Relaxed structures from a DFT study of these cases:
- interstitial B in Ti2AlN (P63/mmc)
- a neutral Al vacancy in Ti2AlN (P63/mmc)
- B trapped at a vacancy of Al in Ti2AlN (P63/mmc)
- a neutral N vacancy in Ti2AlN (P63/mmc)
- B trapped at a vacancy of N in Ti2AlN (P63/mmc)
- a neutral Ti vacancy in Ti2AlN (P63/mmc)
- B trapped at a vacancy of Ti in Ti2AlN (P63/mmc)
- B migration by the interstitial mechanism in Ti2AlN (P63/mmc)

They can include metastable forms, forms that only their symmetry keeps from distorting, and reference structures, such as a clean host or a free molecule. Many lattices were held, and may come from another functional. Learned potentials proposed many of the starting structures, and made any amorphous part.

A supercell (32 Al, 1 B, 32 N and 64 Ti atoms), relaxed in r2SCAN:
129
Lattice="-5.9597 -10.3225 0 -11.9194 0 0 0 0 -13.6221" pbc="T T T"
N -8.942 -5.163 -13.616
N -5.961 -5.154 -13.596
N -2.98 -5.162 -13.613
N -7.444 -2.586 -13.595
N -4.477 -2.585 -13.597
N -5.961 0 -13.613
Ti -14.915 -8.611 -12.472
Ti -11.923 -8.602 -12.45
Ti -8.933 -8.611 -12.472
Ti -5.966 -8.618 -12.484
Ti -10.436 -6.025 -12.451
Ti -11.924 -3.431 -12.472
Ti -10.446 -0.858 -12.484
Ti -1.483 -0.856 -12.483
Ti -13.411 -6.025 -12.45
Ti -7.458 -6.028 -12.442
Ti -4.471 -6.028 -12.442
Ti -8.949 -3.445 -12.442
Ti -5.961 -3.442 -12.433
Ti -2.978 -3.443 -12.44
Ti -7.456 -0.858 -12.442
Ti -4.471 -0.858 -12.44
Al -16.404 -9.471 -10.216
Al -13.417 -9.454 -10.216
Al -10.42 -9.454 -10.216
Al -7.438 -9.472 -10.216
Al -14.896 -6.893 -10.216
Al -11.918 -6.881 -10.216
Al -8.944 -6.894 -10.216
Al -5.962 -6.907 -10.216
Al -13.397 -4.298 -10.216
Al -10.442 -4.299 -10.216
Al -7.455 -4.304 -10.216
Al -4.466 -4.3 -10.216
Al -11.922 -1.706 -10.216
Al -8.963 -1.71 -10.216
Al -5.957 -1.718 -10.216
Al -2.958 -1.708 -10.216
Ti -14.915 -8.611 -7.96
Ti -11.923 -8.602 -7.983
Ti -8.933 -8.611 -7.96
Ti -13.411 -6.025 -7.983
Ti -10.436 -6.025 -7.982
Ti -7.458 -6.028 -7.99
Ti -4.471 -6.028 -7.991
Ti -11.924 -3.431 -7.96
Ti -8.95 -3.444 -7.99
Ti -5.961 -3.442 -8
Ti -2.978 -3.443 -7.992
Ti -7.456 -0.858 -7.991
Ti -4.471 -0.858 -7.992
Ti -5.966 -8.618 -7.948
Ti -10.446 -0.858 -7.948
Ti -1.483 -0.856 -7.95
N -14.912 -10.32 -6.792
N -8.928 -10.32 -6.79
N -16.393 -7.755 -6.792
N -7.446 -7.755 -6.79
N -13.414 -7.744 -6.806
N -10.427 -7.745 -6.806
N -11.92 -5.158 -6.806
N -8.942 -5.163 -6.817
N -5.961 -5.154 -6.837
N -2.98 -5.162 -6.819
N -13.401 -2.572 -6.79
N -10.439 -2.571 -6.79
N -7.444 -2.585 -6.837
N -4.477 -2.585 -6.835
N -5.961 0.001 -6.819
N -0.002 -0.001 -6.761
Ti -5.957 -6.852 -5.669
Ti -7.445 -4.298 -5.656
Ti -4.469 -4.299 -5.654
Ti -8.912 -1.733 -5.669
Ti -5.957 -1.721 -5.654
Ti -3.003 -1.734 -5.67
Ti -13.411 -9.467 -5.637
Ti -10.424 -9.467 -5.637
Ti -14.905 -6.881 -5.636
Ti -11.916 -6.88 -5.635
Ti -8.929 -6.883 -5.636
Ti -13.411 -4.293 -5.637
Ti -10.425 -4.292 -5.636
Ti -16.42 -9.48 -5.518
Ti -7.413 -9.481 -5.512
Ti -11.917 -1.679 -5.512
Al -11.923 -8.609 -3.405
Al -14.793 -8.541 -3.405
Al -9.058 -8.544 -3.405
Al -5.949 -8.233 -3.405
Al -13.417 -6.021 -3.405
Al -10.428 -6.021 -3.405
Al -7.466 -5.972 -3.405
Al -4.449 -5.965 -3.405
Al -11.928 -3.573 -3.405
Al -8.905 -3.48 -3.405
Al -3.019 -3.484 -3.405
Al -5.958 -3.44 -3.405
Al -10.105 -1.036 -3.405
Al -1.812 -1.047 -3.405
Al -7.39 -0.871 -3.405
Al -4.527 -0.873 -3.405
B -0.005 -0.003 -3.404
Ti -16.42 -9.481 -1.292
Ti -7.413 -9.481 -1.299
Ti -11.917 -1.679 -1.298
Ti -13.411 -9.467 -1.174
Ti -10.424 -9.468 -1.174
Ti -14.905 -6.881 -1.174
Ti -11.916 -6.88 -1.175
Ti -8.929 -6.883 -1.174
Ti -13.411 -4.293 -1.174
Ti -10.425 -4.292 -1.174
Ti -7.445 -4.298 -1.155
Ti -4.469 -4.299 -1.156
Ti -5.957 -1.721 -1.156
Ti -5.957 -6.851 -1.141
Ti -8.912 -1.733 -1.141
Ti -3.003 -1.734 -1.14
N -14.912 -10.32 -0.019
N -8.928 -10.32 -0.02
N -16.393 -7.755 -0.018
N -7.446 -7.755 -0.02
N -13.414 -7.744 -0.004
N -10.427 -7.745 -0.005
N -11.92 -5.158 -0.005
N -13.401 -2.572 -0.02
N -10.439 -2.571 -0.02
N -0.002 -0.001 -0.049

A supercell (31 Al, 1 B, 32 N and 64 Ti atoms), relaxed in r2SCAN:
128
Lattice="-5.9597 -10.3225 0 -11.9194 0 0 0 0 -13.6221" pbc="T T T"
N -13.41 -7.743 -13.616
Ti -8.935 -8.612 -12.466
Ti -5.972 -8.615 -12.473
Ti -10.43 -6.023 -12.452
Ti -7.452 -6.028 -12.458
Ti -4.474 -6.024 -12.454
Ti -11.924 -3.433 -12.468
Ti -8.946 -3.441 -12.455
Ti -5.959 -3.441 -12.458
Ti -2.979 -3.431 -12.473
Ti -10.443 -0.867 -12.467
Ti -7.452 -0.865 -12.452
Ti -4.462 -0.866 -12.465
Ti -1.493 -0.864 -12.487
Ti -14.906 -8.607 -12.449
Ti -11.922 -8.606 -12.447
Ti -13.413 -6.02 -12.449
Al -16.401 -9.472 -10.216
Al -13.411 -9.467 -10.216
Al -10.419 -9.47 -10.216
Al -7.45 -9.476 -10.216
Al -14.9 -6.883 -10.216
Al -11.918 -6.88 -10.216
Al -8.934 -6.892 -10.216
Al -5.963 -6.894 -10.216
Al -13.41 -4.287 -10.216
Al -10.436 -4.295 -10.216
Al -7.451 -4.3 -10.216
Al -4.461 -4.293 -10.216
Al -11.928 -1.717 -10.216
Al -8.95 -1.718 -10.216
Al -5.949 -1.722 -10.216
Al -2.97 -1.716 -10.216
Ti -14.906 -8.607 -7.983
Ti -11.921 -8.606 -7.985
Ti -8.935 -8.612 -7.966
Ti -5.972 -8.615 -7.958
Ti -13.413 -6.021 -7.983
Ti -10.43 -6.023 -7.98
Ti -7.452 -6.028 -7.973
Ti -4.474 -6.024 -7.977
Ti -11.924 -3.433 -7.963
Ti -8.946 -3.441 -7.976
Ti -5.959 -3.441 -7.974
Ti -2.979 -3.431 -7.959
Ti -10.443 -0.867 -7.964
Ti -7.452 -0.865 -7.98
Ti -4.462 -0.866 -7.967
Ti -1.493 -0.864 -7.944
N -7.45 -7.757 -6.786
N -13.41 -7.743 -6.815
N -10.428 -7.743 -6.811
N -4.472 -7.744 -6.806
N -11.917 -5.161 -6.809
N -8.937 -5.165 -6.805
N -5.957 -5.164 -6.803
N -2.98 -5.16 -6.806
N -10.442 -2.575 -6.782
N -7.446 -2.582 -6.805
N -4.458 -2.574 -6.786
N -1.491 -2.575 -6.767
N -8.939 -0.003 -6.81
N -5.959 -0.001 -6.811
N -2.978 -0.002 -6.777
N -0.006 -0.003 -6.767
Ti -16.377 -9.459 -5.635
Ti -13.406 -9.46 -5.64
Ti -10.438 -9.455 -5.637
Ti -7.458 -9.496 -5.556
Ti -14.895 -6.881 -5.64
Ti -11.917 -6.882 -5.641
Ti -8.937 -6.891 -5.631
Ti -5.958 -6.89 -5.63
Ti -13.404 -4.31 -5.635
Ti -10.424 -4.302 -5.637
Ti -7.443 -4.302 -5.637
Ti -4.46 -4.295 -5.631
Ti -11.934 -1.709 -5.572
Ti -8.933 -1.72 -5.637
Ti -5.947 -1.714 -5.632
Ti -2.952 -1.692 -5.556
Al -14.886 -8.594 -3.405
Al -11.92 -8.603 -3.405
Al -8.953 -8.623 -3.405
Al -5.922 -8.629 -3.404
Al -13.41 -6.04 -3.405
Al -10.434 -6.019 -3.405
Al -7.45 -6.031 -3.405
Al -4.47 -6.023 -3.405
Al -11.916 -3.463 -3.405
Al -2.94 -3.463 -3.405
Al -8.931 -3.446 -3.405
Al -5.954 -3.437 -3.405
Al -10.405 -0.854 -3.405
Al -7.455 -0.857 -3.405
Al -4.458 -0.839 -3.405
B -1.844 -0.658 -3.404
Ti -7.458 -9.496 -1.253
Ti -2.953 -1.692 -1.253
Ti -16.377 -9.459 -1.174
Ti -13.406 -9.46 -1.17
Ti -10.438 -9.455 -1.172
Ti -14.895 -6.881 -1.169
Ti -11.917 -6.882 -1.169
Ti -8.937 -6.891 -1.178
Ti -5.958 -6.89 -1.179
Ti -13.404 -4.31 -1.174
Ti -10.424 -4.302 -1.173
Ti -7.443 -4.302 -1.173
Ti -4.46 -4.295 -1.179
Ti -11.934 -1.709 -1.238
Ti -8.933 -1.72 -1.172
Ti -5.947 -1.714 -1.178
N -7.45 -7.757 -0.023
N -10.428 -7.743 0.001
N -4.472 -7.744 -0.003
N -11.917 -5.161 0
N -8.937 -5.165 -0.004
N -5.957 -5.164 -0.007
N -2.98 -5.16 -0.003
N -10.442 -2.575 -0.028
N -7.446 -2.582 -0.005
N -4.458 -2.575 -0.023
N -1.491 -2.575 -0.042
N -8.939 -0.004 0
N -5.958 -0.002 0.001
N -2.978 -0.002 -0.032
N -0.006 -0.003 -0.042

A supercell (32 Al, 1 B, 31 N and 64 Ti atoms), relaxed in r2SCAN:
128
Lattice="-5.9597 -10.3225 0 -11.9194 0 0 0 0 -13.6221" pbc="T T T"
N -13.406 -7.74 -13.62
N -10.433 -7.74 -13.619
N -11.92 -5.165 -13.619
Ti -14.899 -8.602 -12.455
Ti -8.944 -8.601 -12.456
Ti -7.454 -6.01 -12.451
Ti -4.47 -6.011 -12.451
Ti -8.932 -3.45 -12.451
Ti -2.991 -3.45 -12.452
Ti -11.921 -3.445 -12.456
Ti -7.44 -0.865 -12.451
Ti -4.484 -0.865 -12.452
Ti -11.922 -8.6 -12.449
Ti -5.961 -8.549 -12.442
Ti -13.409 -6.024 -12.449
Ti -10.434 -6.024 -12.448
Ti -5.963 -3.442 -12.449
Ti -10.385 -0.887 -12.442
Ti -1.537 -0.887 -12.443
Al -16.387 -9.461 -10.215
Al -13.415 -9.464 -10.217
Al -10.425 -9.463 -10.217
Al -7.452 -9.46 -10.215
Al -14.904 -6.885 -10.217
Al -11.919 -6.881 -10.215
Al -8.935 -6.884 -10.216
Al -5.96 -6.867 -10.208
Al -13.409 -4.296 -10.217
Al -10.429 -4.296 -10.216
Al -7.45 -4.301 -10.212
Al -4.471 -4.301 -10.212
Al -11.919 -1.723 -10.215
Al -8.928 -1.728 -10.208
Al -5.961 -1.721 -10.212
Al -2.993 -1.728 -10.208
Ti -14.902 -8.603 -7.98
Ti -11.922 -8.604 -7.984
Ti -8.942 -8.603 -7.981
Ti -5.962 -8.604 -7.987
Ti -13.412 -6.023 -7.984
Ti -10.432 -6.023 -7.984
Ti -7.452 -6.022 -7.98
Ti -4.472 -6.022 -7.98
Ti -11.922 -3.442 -7.981
Ti -8.942 -3.442 -7.98
Ti -5.962 -3.442 -7.98
Ti -2.983 -3.443 -7.98
Ti -10.432 -0.862 -7.986
Ti -7.452 -0.862 -7.98
Ti -4.473 -0.862 -7.98
Ti -1.493 -0.862 -7.986
N -13.409 -7.741 -6.813
N -10.43 -7.741 -6.813
N -7.449 -7.742 -6.812
N -4.47 -7.743 -6.812
N -11.919 -5.162 -6.813
N -8.939 -5.161 -6.812
N -5.96 -5.16 -6.81
N -2.98 -5.161 -6.812
N -10.43 -2.579 -6.812
N -7.449 -2.581 -6.81
N -4.47 -2.581 -6.81
N -1.489 -2.579 -6.812
N -8.94 0 -6.811
N -5.96 0 -6.812
N -2.979 0 -6.812
N 0 0 -6.812
Ti -16.386 -9.46 -5.637
Ti -13.405 -9.46 -5.643
Ti -10.427 -9.46 -5.643
Ti -7.446 -9.46 -5.637
Ti -14.896 -6.879 -5.643
Ti -11.916 -6.88 -5.643
Ti -8.937 -6.879 -5.643
Ti -5.957 -6.88 -5.642
Ti -13.406 -4.3 -5.643
Ti -10.426 -4.3 -5.643
Ti -7.447 -4.299 -5.639
Ti -4.467 -4.299 -5.639
Ti -11.916 -1.718 -5.637
Ti -8.937 -1.719 -5.642
Ti -5.957 -1.718 -5.639
Ti -2.977 -1.718 -5.643
Al -14.886 -8.595 -3.415
Al -11.918 -8.6 -3.411
Al -8.951 -8.594 -3.415
Al -5.96 -8.599 -3.409
Al -13.407 -6.02 -3.411
Al -10.428 -6.021 -3.411
Al -7.449 -6.026 -3.407
Al -4.47 -6.025 -3.407
Al -11.918 -3.455 -3.415
Al -8.943 -3.438 -3.407
Al -5.959 -3.44 -3.408
Al -2.975 -3.437 -3.407
Al -10.427 -0.862 -3.409
Al -7.453 -0.858 -3.407
Al -4.464 -0.858 -3.407
Al -1.492 -0.861 -3.409
Ti -13.395 -9.457 -1.171
Ti -10.438 -9.457 -1.172
Ti -16.342 -9.435 -1.18
Ti -7.494 -9.434 -1.182
Ti -14.888 -6.872 -1.171
Ti -11.916 -6.88 -1.174
Ti -8.946 -6.871 -1.172
Ti -5.958 -6.877 -1.167
Ti -13.409 -4.311 -1.172
Ti -10.424 -4.312 -1.172
Ti -7.445 -4.298 -1.175
Ti -4.47 -4.297 -1.175
Ti -11.918 -1.773 -1.182
Ti -8.935 -1.721 -1.167
Ti -5.956 -1.722 -1.174
Ti -2.979 -1.72 -1.167
N -7.459 -7.724 0
N -4.46 -7.724 -0.001
N -8.939 -5.161 0
N -5.959 -5.157 -0.004
N -2.98 -5.161 -0.001
N -10.419 -2.597 -0.001
N -7.446 -2.582 -0.004
N -4.472 -2.582 -0.003
N -1.499 -2.597 0
N -8.919 0 -0.001
N -5.959 0 0
N -2.999 0 0
B 0 0 -0.001

A supercell (32 Al, 1 B, 32 N and 63 Ti atoms), relaxed in r2SCAN:
128
Lattice="-5.9597 -10.3225 0 -11.9194 0 0 0 0 -13.6221" pbc="T T T"
N -8.941 -10.255 -13.584
N -13.41 -7.741 -13.618
N -10.428 -7.729 -13.596
N -7.446 -7.737 -13.614
N -11.909 -5.165 -13.596
N -8.941 -5.161 -13.598
N -13.352 -2.614 -13.583
N -10.425 -2.578 -13.614
Ti -14.903 -8.603 -12.453
Ti -5.962 -8.606 -12.452
Ti -4.469 -6.003 -12.474
Ti -5.976 -3.449 -12.459
Ti -2.991 -3.398 -12.532
Ti -10.435 -0.859 -12.452
Ti -7.434 -0.867 -12.474
Ti -4.439 -0.89 -12.532
Ti -1.53 -0.882 -12.507
Ti -11.924 -8.61 -12.446
Ti -8.932 -8.56 -12.414
Ti -13.419 -6.02 -12.446
Ti -10.426 -6.018 -12.432
Ti -7.443 -6.016 -12.44
Ti -11.881 -3.454 -12.414
Ti -8.932 -3.436 -12.44
Al -16.386 -9.459 -10.217
Al -13.417 -9.469 -10.217
Al -10.432 -9.484 -10.226
Al -7.446 -9.475 -10.222
Al -14.91 -6.883 -10.217
Al -11.919 -6.88 -10.218
Al -8.937 -6.86 -10.204
Al -5.953 -6.878 -10.218
Al -13.43 -4.291 -10.226
Al -10.411 -4.308 -10.204
Al -7.444 -4.297 -10.209
Al -4.465 -4.286 -10.229
Al -11.929 -1.709 -10.222
Al -8.934 -1.715 -10.218
Al -5.945 -1.722 -10.229
Al -2.992 -1.727 -10.231
Ti -14.906 -8.605 -7.982
Ti -11.927 -8.607 -7.993
Ti -8.943 -8.608 -7.998
Ti -5.964 -8.607 -7.984
Ti -13.418 -6.024 -7.993
Ti -10.434 -6.023 -7.99
Ti -7.452 -6.027 -7.988
Ti -4.473 -6.011 -7.966
Ti -11.927 -3.44 -7.998
Ti -8.946 -3.439 -7.988
Ti -5.96 -3.44 -7.974
Ti -2.991 -3.442 -7.97
Ti -10.437 -0.86 -7.984
Ti -7.444 -0.867 -7.966
Ti -4.477 -0.868 -7.97
Ti -1.507 -0.869 -7.968
N -13.412 -7.743 -6.816
N -10.433 -7.74 -6.83
N -7.452 -7.746 -6.817
N -4.473 -7.739 -6.806
N -11.921 -5.164 -6.83
N -8.95 -5.166 -6.829
N -5.958 -5.155 -6.803
N -2.987 -5.154 -6.8
N -10.435 -2.579 -6.817
N -7.444 -2.581 -6.803
N -4.476 -2.584 -6.818
N -1.502 -2.581 -6.804
N -8.94 -0.002 -6.806
N -5.958 -0.008 -6.8
N -2.987 -0.009 -6.804
N -0.007 -0.003 -6.808
Ti -10.427 -9.44 -5.668
Ti -11.92 -6.881 -5.654
Ti -13.389 -4.308 -5.668
Ti -7.479 -4.317 -5.677
Ti -16.392 -9.463 -5.633
Ti -13.398 -9.466 -5.637
Ti -7.46 -9.466 -5.638
Ti -14.898 -6.869 -5.637
Ti -8.943 -6.887 -5.647
Ti -5.962 -6.874 -5.643
Ti -10.436 -4.3 -5.647
Ti -4.475 -4.259 -5.551
Ti -11.929 -1.726 -5.638
Ti -8.935 -1.725 -5.643
Ti -5.927 -1.744 -5.551
Ti -3.021 -1.743 -5.556
B -4.5 -2.597 -3.771
Al -14.893 -8.597 -3.402
Al -11.922 -8.573 -3.408
Al -8.924 -8.56 -3.392
Al -5.971 -8.595 -3.404
Al -7.489 -6.059 -3.41
Al -4.475 -6.137 -3.407
Al -13.387 -6.036 -3.408
Al -10.432 -6.022 -3.406
Al -6.265 -3.615 -3.387
Al -8.993 -3.455 -3.41
Al -2.668 -3.504 -3.358
Al -11.876 -3.446 -3.392
Al -10.43 -0.872 -3.404
Al -7.553 -0.805 -3.407
Al -1.395 -0.804 -3.391
Al -4.37 -0.557 -3.358
Ti -16.389 -9.461 -1.168
Ti -13.4 -9.462 -1.167
Ti -14.896 -6.872 -1.167
Ti -11.913 -6.877 -1.164
Ti -8.936 -6.868 -1.156
Ti -5.962 -6.871 -1.176
Ti -10.417 -4.303 -1.156
Ti -4.461 -4.222 -1.246
Ti -5.888 -1.75 -1.246
Ti -8.932 -1.726 -1.175
Ti -7.487 -9.478 -1.139
Ti -10.401 -9.438 -1.108
Ti -13.374 -4.287 -1.107
Ti -7.465 -4.309 -1.141
Ti -11.952 -1.743 -1.139
N -4.47 -7.737 -0.003
N -5.947 -5.149 -0.019
N -2.985 -5.135 -0.025
N -7.433 -2.574 -0.019
N -4.504 -2.599 -0.026
N -8.937 -0.001 -0.003
N -5.94 -0.017 -0.025
N -0.016 -0.008 -0.007

A supercell (32 Al, 1 B, 32 N and 63 Ti atoms), relaxed in r2SCAN:
128
Lattice="-5.9597 -10.3225 0 -11.9194 0 0 0 0 -13.6221" pbc="T T T"
N -13.409 -7.742 -13.615
N -2.984 -5.159 -13.619
N -5.96 -0.005 -13.619
Ti -11.915 -8.608 -12.452
Ti -8.932 -8.619 -12.482
Ti -5.976 -8.617 -12.471
Ti -13.413 -6.014 -12.452
Ti -10.433 -6.024 -12.455
Ti -7.453 -6.032 -12.46
Ti -4.476 -6.021 -12.453
Ti -11.93 -3.426 -12.482
Ti -8.951 -3.439 -12.46
Ti -5.963 -3.443 -12.453
Ti -2.98 -3.438 -12.456
Ti -10.451 -0.867 -12.471
Ti -7.452 -0.866 -12.453
Ti -4.468 -0.861 -12.455
Ti -1.49 -0.86 -12.482
Ti -14.905 -8.605 -12.448
Al -16.403 -9.47 -10.216
Al -13.406 -9.465 -10.216
Al -10.413 -9.466 -10.218
Al -7.452 -9.474 -10.219
Al -14.9 -6.878 -10.216
Al -11.921 -6.883 -10.215
Al -8.937 -6.896 -10.217
Al -5.964 -6.894 -10.215
Al -13.404 -4.285 -10.218
Al -10.441 -4.292 -10.217
Al -7.451 -4.301 -10.216
Al -4.465 -4.292 -10.217
Al -11.931 -1.717 -10.219
Al -8.953 -1.718 -10.215
Al -5.95 -1.721 -10.217
Al -2.967 -1.713 -10.221
Ti -14.902 -8.604 -7.984
Ti -11.917 -8.604 -7.982
Ti -8.931 -8.614 -7.958
Ti -5.969 -8.611 -7.965
Ti -13.41 -6.018 -7.982
Ti -10.43 -6.022 -7.978
Ti -7.451 -6.025 -7.974
Ti -4.473 -6.022 -7.98
Ti -11.926 -3.428 -7.958
Ti -8.943 -3.44 -7.974
Ti -5.954 -3.438 -7.978
Ti -2.98 -3.433 -7.972
Ti -10.442 -0.864 -7.965
Ti -7.451 -0.862 -7.98
Ti -4.463 -0.864 -7.972
Ti -1.49 -0.861 -7.952
N -14.9 -10.32 -6.809
N -8.93 -10.319 -6.772
N -7.446 -7.753 -6.788
N -16.387 -7.744 -6.809
N -13.408 -7.741 -6.814
N -10.425 -7.743 -6.806
N -11.918 -5.157 -6.806
N -8.939 -5.161 -6.805
N -5.958 -5.161 -6.806
N -2.98 -5.159 -6.812
N -13.401 -2.575 -6.772
N -10.437 -2.572 -6.788
N -7.449 -2.579 -6.806
N -4.457 -2.574 -6.783
N -5.958 -0.001 -6.812
N -0.001 -0.001 -6.781
Ti -16.378 -9.456 -5.627
Ti -13.403 -9.459 -5.638
Ti -10.43 -9.46 -5.632
Ti -14.893 -6.878 -5.638
Ti -11.916 -6.88 -5.639
Ti -8.933 -6.886 -5.632
Ti -5.954 -6.888 -5.637
Ti -13.407 -4.303 -5.632
Ti -10.43 -4.293 -5.632
Ti -7.443 -4.297 -5.635
Ti -4.466 -4.3 -5.634
Ti -8.942 -1.712 -5.637
Ti -5.957 -1.718 -5.634
Ti -2.961 -1.709 -5.607
Ti -7.429 -9.495 -5.546
Ti -11.937 -1.686 -5.546
B -0.916 -0.529 -3.481
Al -14.896 -8.6 -3.403
Al -11.94 -8.592 -3.403
Al -8.998 -8.595 -3.406
Al -5.936 -8.585 -3.404
Al -13.411 -6.045 -3.403
Al -10.427 -6.02 -3.406
Al -7.448 -6.027 -3.406
Al -4.456 -6.013 -3.402
Al -11.942 -3.495 -3.406
Al -2.981 -3.468 -3.407
Al -8.944 -3.437 -3.406
Al -5.974 -3.449 -3.397
Al -7.436 -0.852 -3.402
Al -10.402 -0.848 -3.404
Al -4.494 -0.848 -3.407
Ti -7.437 -9.513 -1.266
Ti -11.957 -1.684 -1.266
Ti -16.378 -9.455 -1.175
Ti -13.409 -9.459 -1.166
Ti -10.431 -9.477 -1.172
Ti -14.896 -6.883 -1.166
Ti -11.917 -6.88 -1.174
Ti -8.937 -6.889 -1.18
Ti -5.958 -6.889 -1.177
Ti -13.423 -4.295 -1.172
Ti -10.434 -4.295 -1.18
Ti -7.454 -4.304 -1.171
Ti -4.469 -4.295 -1.162
Ti -8.945 -1.715 -1.178
Ti -5.954 -1.723 -1.162
Al -3.003 -1.734 -1.198
N -1.524 -2.553 -0.063
N -2.973 -0.043 -0.063
N -7.451 -7.764 -0.028
N -10.426 -7.748 -0.006
N -4.472 -7.744 0.001
N -11.923 -5.156 -0.006
N -8.944 -5.164 -0.009
N -5.965 -5.164 -0.001
N -10.45 -2.571 -0.028
N -7.455 -2.584 -0.001
N -4.449 -2.568 -0.029
N -8.943 0 0.001
N -0.007 -0.004 -0.039
